Task: estimate the r2SCAN result for the neutral tellurium vacancy (V_Te) (site 3 of 3) in Hf₂Se₃Te₃Zr (No. 156) (36-atom cell, μ_i = μ_i(pure element)) (remark: doubtful: it includes the strain energy of another functional's geometry).
Answer: defect formation energy 3.08 eV

Task: estimate the MACE-MPA-0 (machine-learned potential) result for BaSrLaRuO6 (R3).
Answer: mean atomic volume 15.7 Å³ per atom

Task: estimate the r2SCAN+rVV10 result for ordered In₀.₅Ga₀.₅Se (No. 160).
Answer: orientationally averaged effective hole mass (harmonic average) 0.195 m_0

Task: estimate the optB88-vdW result for a (110)-oriented AsNb surface (No. 109) (film 3.6 angstroms in thickness).
Answer: work function 4.37 eV

Task: estimate the r2SCAN+rVV10 result for Sn₃Y (No. 221).
Answer: Fermi velocity averaged over the Fermi surface 7.968 10⁵ m/s

Q: What does PET-OMat-S (machine-learned potential) give for a manganese-on-titanium substitution (Mn_Ti) in C₃Hf₂Ti (No. 164) (site fraction 1/4)?
A: The substitution energy is 2.81 eV.

Task: estimate the PBE result for the (100) facet of low cristobalite (O₂Si) (film 5.0 angstroms in thickness).
Answer: E_vac − E_CBM 2.76 eV
In the lab, O2Si (phase not stated) shows an electron affinity of 0.9 eV.

Task: estimate the PBEsol result for a (112̄0)-oriented AgCoCu surface (No. 156) (film 4.0 angstroms in thickness) (remark: not the ground state).
Answer: net magnetic moment μ 0.62 μB per atom

Q: What does PBEsol give for PtSi₂Ti (No. 31)?
A: The ΔE_f is -0.65 eV/atom.

Q: What does PBEsol give for a (001)-oriented Al₄Ni₃ surface (No. 12) (film 13.6 angstroms in thickness)?
A: The average distance from each atom to its closest neighbor is 2.379 Å, the film thickness (nucleus to nucleus) is 11.91 Å and the minimum nearest-neighbour distance is 2.334 Å.

Task: estimate the PBE result for a (010)-oriented orthorhombic PdSn surface (film 8.0 angstroms in thickness).
Answer: work function 4.33 eV

Q: What does r2SCAN give for Br₅ClRb₂Te (No. 107)?
A: The average high-frequency dielectric constant is 3.661 and the n_avg (long-wavelength limit, mean over directions) is 1.913.

Task: estimate the PBEsol result for AlMn (No. 123).
Answer: net magnetic moment μ 1.14 μB per atom

Task: estimate the PET-MAD-S 1.6 (machine-learned potential) result for a (112̄0)-oriented CIn₂S surface (No. 156) (film 5.7 angstroms in thickness).
Answer: specific surface energy 0.94 J/m2

Task: estimate the PET-OMAD-S (machine-learned potential) result for a (001)-oriented Ba₂IrO₄ surface (No. 139) (film 6.5 angstroms in thickness).
Answer: specific surface energy 0.46 J/m2

Q: What does PBE give for the (110) surface of FeCoPt2 (Pmmm) (8.8 Å film)?
A: The work function is 5.17 eV.